Simulation summary

BeZnGe2As4 (I-4); r²SCAN; B_0: 73 GPa